near-interface O vacancy with 2 incorporated F atoms in an amorphous Al2O3/bixbyite In2O3(001) stack, 7.3 Å into the bixbyite In2O3 from interface 1 by DFT (r2SCAN) (remark: one site in one model; not checked against measurements) -> binding energy (positive if bound) relative to 2 separate atoms of interstitial F 7.2 Å into the bixbyite In2O3 (Fermi level at the VBM of bixbyite In2O3) 1.75 eV, binding energy (positive if bound) relative to 2 separate atoms of interstitial F 7.2 Å into the bixbyite In2O3 (Fermi level at mid-gap of bixbyite In2O3) 3.99 eV, binding energy (positive if bound) relative to 2 separate atoms of interstitial F 7.2 Å into the bixbyite In2O3 (Fermi level at the CBM of bixbyite In2O3) 3.99 eV